Relaxed structures from a DFT study of Al on C's site next to B on C's site in C (Fd-3m)

They can include metastable forms, forms that only their symmetry keeps from distorting, and reference structures, such as a clean host or a free molecule. Many lattices were held, and may come from another functional. Learned potentials proposed many of the starting structures, and made any amorphous part.

A supercell with the defect (1 Al, 1 B and 94 C atoms, charge +1, net moment 1 μB), relaxed in r2SCAN:
96
Lattice="-7.1196 3.5598 3.5598 -7.1196 -5.3397 1.7799 0 1.7799 8.8994" pbc="T T T"
C -4.006 -2.225 1.329
C -2.229 -0.435 1.327
C -6.679 -4.893 2.227
C -4.915 -3.114 2.204
C -3.121 -1.316 2.203
C -1.339 0.445 2.225
C -4.896 0.47 2.203
C -7.567 -4.005 3.115
C -5.809 -2.215 3.084
C -7.557 -0.443 3.119
C -4.019 -0.406 3.076
C -5.784 1.343 3.111
C -2.222 1.338 3.113
C -4.982 -1.215 3.873
C -10.234 -3.117 4.002
C -6.678 -3.116 4.007
C -8.45 -1.339 3.999
C -6.681 0.462 4.005
C -3.116 0.46 4.003
C -8.459 2.236 4.008
C -4.898 2.225 4.005
C -11.131 -2.234 4.885
C -7.559 -2.227 4.893
C -9.338 -0.45 4.878
C -5.789 -0.429 4.877
C -2.196 -0.411 4.905
C -7.565 1.347 4.888
C -4.002 1.338 4.893
C -5.796 3.103 4.893
C -8.449 -3.12 5.782
C -10.224 -1.362 5.76
C -6.66 -1.346 5.775
C -8.43 0.429 5.756
C -4.89 0.449 5.781
C -1.31 0.477 5.796
C -6.681 2.221 5.786
C -3.116 2.224 5.788
C -11.192 -0.473 6.65
C -7.554 -3.998 6.679
C -9.337 -2.241 6.669
C -5.789 -2.242 6.691
C -7.545 -0.454 6.665
C -3.994 -0.429 6.688
C -5.783 1.332 6.671
C -2.221 1.343 6.681
C -9.334 1.39 6.653
C -7.569 3.11 6.676
B -9.941 0.137 7.258
C -6.677 -3.112 7.578
C -12.037 -1.358 7.567
C -8.428 -1.366 7.552
C -4.89 -1.339 7.565
C -6.672 0.441 7.562
C -3.111 0.469 7.587
C -8.445 2.235 7.566
C -4.899 2.221 7.567
C -6.695 3.983 7.566
Al -11.026 1.236 8.362
C -11.126 -2.232 8.455
C -7.564 -2.231 8.466
C -12.935 -0.483 8.469
C -9.332 -0.469 8.511
C -5.782 -0.447 8.45
C -7.564 1.332 8.452
C -4.007 1.342 8.461
C -0.448 1.337 8.456
C -5.788 3.106 8.457
C -6.679 -1.334 9.342
C -4.899 0.446 9.341
C -6.678 2.222 9.344
C -3.119 2.229 9.35
C -8.458 -3.11 9.356
C -10.242 -1.357 9.365
C -8.444 0.445 9.357
C -12.101 0.313 9.454
C -10.095 2.36 9.469
C -9.348 -2.232 10.244
C -5.794 -2.226 10.224
C -7.566 -0.445 10.232
C -5.786 1.337 10.227
C -7.557 3.12 10.239
C -4.009 3.116 10.235
C -11.144 -0.487 10.273
C -9.322 1.342 10.261
C -12.015 -1.36 11.149
C -8.458 -1.335 11.126
C -10.239 0.442 11.135
C -6.692 0.448 11.108
C -6.674 4.013 11.131
C -8.435 2.238 11.151
C -12.903 -0.448 12.021
C -9.342 -0.446 12.014
C -11.122 1.334 12.016
C -9.342 3.121 12.021
C -12.018 0.444 12.904
C -10.236 2.226 12.903

A supercell with the defect (1 Al, 1 B and 94 C atoms, charge +1, net moment 1 μB), relaxed in HSE06:
96
Lattice="-7.1196 3.5598 3.5598 -7.1196 -5.3397 1.7799 0 1.7799 8.8994" pbc="T T T"
C -4.006 -2.224 1.329
C -2.228 -0.434 1.327
C -6.68 -4.893 2.227
C -4.916 -3.113 2.204
C -3.122 -1.315 2.203
C -1.339 0.446 2.225
C -4.897 0.47 2.202
C -7.566 -4.004 3.116
C -5.808 -2.215 3.086
C -7.557 -0.443 3.119
C -4.018 -0.403 3.075
C -5.784 1.343 3.111
C -2.221 1.338 3.113
C -4.979 -1.212 3.874
C -10.235 -3.117 4.002
C -6.677 -3.116 4.008
C -8.45 -1.339 4
C -6.681 0.461 4.005
C -3.117 0.461 4.002
C -8.459 2.236 4.008
C -4.899 2.225 4.005
C -11.131 -2.234 4.885
C -7.559 -2.226 4.893
C -9.338 -0.451 4.878
C -5.789 -0.428 4.879
C -2.197 -0.41 4.902
C -7.565 1.347 4.888
C -4.003 1.339 4.893
C -5.796 3.104 4.894
C -8.449 -3.12 5.782
C -10.224 -1.362 5.759
C -6.659 -1.345 5.776
C -8.43 0.43 5.756
C -4.891 0.45 5.781
C -1.311 0.477 5.796
C -6.682 2.221 5.786
C -3.117 2.225 5.788
C -2.971 -1.192 5.915
C -11.194 -0.474 6.649
C -7.555 -3.998 6.678
C -9.338 -2.241 6.669
C -5.789 -2.242 6.693
C -7.545 -0.454 6.665
C -3.997 -0.428 6.688
C -5.784 1.332 6.672
C -2.221 1.344 6.681
C -9.332 1.393 6.651
C -7.57 3.111 6.676
B -9.926 0.123 7.243
C -6.678 -3.112 7.579
C -12.038 -1.358 7.568
C -8.429 -1.365 7.551
C -4.891 -1.34 7.566
C -6.672 0.442 7.562
C -3.111 0.469 7.587
C -8.445 2.235 7.566
C -4.9 2.221 7.567
C -6.695 3.983 7.567
Al -11.02 1.222 8.352
C -11.126 -2.231 8.455
C -7.564 -2.231 8.466
C -12.935 -0.483 8.471
C -9.33 -0.471 8.514
C -5.782 -0.447 8.451
C -7.564 1.332 8.452
C -4.008 1.343 8.461
C -0.448 1.337 8.456
C -5.788 3.106 8.458
C -6.68 -1.333 9.342
C -4.899 0.446 9.341
C -6.678 2.222 9.344
C -3.119 2.229 9.35
C -8.459 -3.11 9.356
C -10.243 -1.358 9.366
C -8.444 0.445 9.357
C -12.1 0.312 9.457
C -9.348 -2.233 10.245
C -5.795 -2.226 10.225
C -7.566 -0.445 10.233
C -5.787 1.337 10.228
C -7.557 3.121 10.239
C -4.009 3.116 10.235
C -11.143 -0.489 10.276
C -9.323 1.338 10.261
C -12.016 -1.36 11.15
C -8.458 -1.335 11.126
C -10.241 0.441 11.136
C -6.692 0.449 11.108
C -6.675 4.012 11.131
C -8.436 2.238 11.15
C -12.904 -0.448 12.021
C -9.342 -0.446 12.015
C -11.123 1.334 12.016
C -9.343 3.121 12.021
C -12.019 0.445 12.904
C -10.237 2.226 12.903

A supercell with the defect (1 Al, 1 B and 94 C atoms, charge +1, net moment 1 μB), relaxed in PBEsol:
96
Lattice="-7.1196 3.5598 3.5598 -7.1196 -5.3397 1.7799 0 1.7799 8.8994" pbc="T T T"
C -4.006 -2.225 1.329
C -2.229 -0.434 1.327
C -6.679 -4.893 2.227
C -4.916 -3.114 2.204
C -3.121 -1.316 2.203
C -1.339 0.445 2.225
C -4.896 0.47 2.202
C -7.567 -4.005 3.115
C -5.809 -2.216 3.084
C -7.556 -0.443 3.12
C -4.017 -0.405 3.076
C -5.784 1.343 3.111
C -2.221 1.338 3.113
C -4.988 -1.211 3.868
C -10.234 -3.117 4.003
C -6.677 -3.116 4.007
C -8.45 -1.339 4
C -6.681 0.462 4.005
C -3.116 0.459 4.003
C -8.459 2.236 4.008
C -4.898 2.225 4.005
C -11.132 -2.234 4.885
C -7.559 -2.226 4.893
C -9.339 -0.45 4.879
C -5.789 -0.429 4.879
C -2.195 -0.41 4.905
C -7.566 1.347 4.888
C -4.002 1.338 4.893
C -5.797 3.103 4.893
C -8.448 -3.12 5.782
C -10.224 -1.36 5.761
C -6.659 -1.345 5.776
C -8.43 0.43 5.756
C -4.89 0.449 5.782
C -1.309 0.478 5.796
C -6.681 2.221 5.786
C -3.117 2.225 5.788
C -11.196 -0.475 6.648
C -7.554 -3.997 6.678
C -9.337 -2.241 6.67
C -5.789 -2.24 6.691
C -7.546 -0.454 6.666
C -3.994 -0.429 6.688
C -5.783 1.332 6.672
C -2.221 1.343 6.681
C -9.332 1.393 6.65
C -7.57 3.11 6.676
B -9.935 0.13 7.251
C -6.677 -3.112 7.579
C -12.038 -1.359 7.567
C -8.428 -1.366 7.553
C -4.889 -1.339 7.565
C -6.672 0.442 7.562
C -3.111 0.469 7.587
C -8.445 2.236 7.566
C -4.9 2.221 7.567
C -6.695 3.983 7.567
Al -11.025 1.234 8.358
C -11.126 -2.231 8.455
C -7.564 -2.232 8.466
C -12.935 -0.483 8.468
C -9.329 -0.472 8.513
C -5.782 -0.447 8.45
C -7.565 1.332 8.452
C -4.008 1.343 8.462
C -0.449 1.337 8.456
C -5.788 3.106 8.457
C -6.679 -1.333 9.342
C -4.899 0.446 9.341
C -6.678 2.222 9.344
C -3.119 2.23 9.35
C -8.458 -3.11 9.356
C -10.241 -1.358 9.365
C -8.444 0.445 9.357
C -12.106 0.308 9.458
C -10.092 2.362 9.471
C -9.348 -2.233 10.245
C -5.795 -2.226 10.223
C -7.567 -0.445 10.232
C -5.786 1.337 10.227
C -7.557 3.12 10.239
C -4.008 3.116 10.236
C -11.141 -0.487 10.273
C -9.321 1.342 10.262
C -12.016 -1.36 11.149
C -8.458 -1.335 11.126
C -10.239 0.442 11.135
C -6.692 0.449 11.107
C -6.674 4.013 11.131
C -8.434 2.237 11.152
C -12.903 -0.448 12.021
C -9.342 -0.445 12.015
C -11.122 1.334 12.016
C -9.343 3.121 12.021
C -12.017 0.444 12.904
C -10.237 2.226 12.903

A supercell with the defect (1 Al, 1 B and 94 C atoms, charge +1, net moment 1 μB), relaxed in RPBE:
96
Lattice="-7.1196 3.5598 3.5598 -7.1196 -5.3397 1.7799 0 1.7799 8.8994" pbc="T T T"
C -4.006 -2.224 1.329
C -2.229 -0.434 1.327
C -6.679 -4.893 2.227
C -4.916 -3.114 2.204
C -3.121 -1.316 2.203
C -1.339 0.445 2.225
C -4.897 0.47 2.203
C -7.567 -4.004 3.115
C -5.809 -2.216 3.085
C -7.557 -0.443 3.119
C -4.017 -0.406 3.077
C -5.784 1.343 3.111
C -2.221 1.338 3.113
C -4.985 -1.214 3.872
C -10.234 -3.117 4.003
C -6.677 -3.116 4.007
C -8.45 -1.339 4
C -6.681 0.462 4.005
C -3.116 0.459 4.003
C -8.459 2.236 4.008
C -4.898 2.225 4.005
C -11.132 -2.234 4.885
C -7.559 -2.226 4.893
C -9.339 -0.45 4.879
C -5.789 -0.429 4.879
C -2.196 -0.411 4.905
C -7.565 1.347 4.888
C -4.002 1.338 4.893
C -5.796 3.103 4.893
C -8.448 -3.12 5.782
C -10.224 -1.36 5.761
C -6.659 -1.345 5.776
C -8.431 0.43 5.757
C -4.89 0.449 5.782
C -1.31 0.477 5.796
C -6.681 2.221 5.786
C -3.117 2.225 5.788
C -11.195 -0.474 6.649
C -7.554 -3.997 6.678
C -9.338 -2.241 6.67
C -5.788 -2.24 6.691
C -7.545 -0.454 6.666
C -3.995 -0.429 6.688
C -5.783 1.332 6.672
C -2.222 1.343 6.681
C -9.333 1.392 6.652
C -7.57 3.11 6.676
B -9.933 0.128 7.249
C -6.677 -3.112 7.578
C -12.037 -1.358 7.567
C -8.429 -1.365 7.552
C -4.89 -1.339 7.565
C -6.672 0.442 7.563
C -3.111 0.468 7.587
C -8.445 2.236 7.566
C -4.9 2.221 7.567
C -6.695 3.983 7.567
Al -11.021 1.23 8.354
C -11.126 -2.231 8.455
C -7.564 -2.231 8.466
C -12.935 -0.482 8.468
C -9.33 -0.471 8.512
C -5.782 -0.447 8.45
C -7.565 1.332 8.452
C -4.008 1.343 8.461
C -0.448 1.337 8.456
C -5.788 3.107 8.457
C -6.679 -1.333 9.342
C -4.899 0.446 9.342
C -6.678 2.223 9.344
C -3.119 2.23 9.35
C -8.458 -3.11 9.356
C -10.242 -1.357 9.365
C -8.444 0.446 9.357
C -12.103 0.311 9.455
C -10.095 2.36 9.469
C -9.348 -2.232 10.245
C -5.795 -2.226 10.224
C -7.567 -0.445 10.232
C -5.786 1.337 10.227
C -7.557 3.12 10.239
C -4.008 3.116 10.236
C -11.142 -0.486 10.273
C -9.322 1.341 10.262
C -12.016 -1.36 11.149
C -8.458 -1.335 11.126
C -10.239 0.442 11.135
C -6.692 0.449 11.108
C -6.674 4.013 11.131
C -8.435 2.238 11.151
C -12.904 -0.448 12.021
C -9.342 -0.445 12.015
C -11.122 1.335 12.016
C -9.343 3.121 12.021
C -12.018 0.445 12.904
C -10.237 2.226 12.903
